Computed values

B2 NiAl [Pm-3m], (110) surface, 12.3 Å film by DFT-LDA (remark: doubtful: it includes the strain energy of another functional's geometry) => surface energy 2.10 J/m²
Ga2PSb [R3m, no. 160], neutral Sb-on-P antisite defect, 28-atom supercell, elemental reference states by DFT (PBE) => defect formation energy 0.26 eV
KNaBr2F8 [I422, no. 97], neutral Br self-interstitial, 24-atom supercell, elemental reference states by DFT (PBE) => defect formation energy 1.39 eV
Cd6SeS5 [Cm, no. 8] by DFT (PBEsol) => mean electron mass 0.10 electron masses
NbC [F-43m, no. 216], (110) facet, t_film = 6.8 Å by SevenNet-l3i5 (machine-learned potential) => surface energy 1.68 J/m² [observed: NbC (Fm-3m): mean surface energy 2.35 J/m²]
ZrTiO4 [P2/c], (001) surface, 7.6 Å film by WC (remark: doubtful: it includes the strain energy of another functional's geometry) => surface energy 1.16 J/m²
YScAlInN4 [Pmm2] by SCAN (remark: doubtful: it includes the strain energy of another functional's geometry) => energy of formation -1.24 eV per atom
alpha-quartz SiO2 [P3121], B substituting for Si, 1 in 9 by r2SCAN meta-GGA => lattice constant a 4.842 Å, lattice constant c 5.346 Å, mean distance from the doped site to its 4 nearest neighbours 1.463 Å, change in volume per atom -3.606 %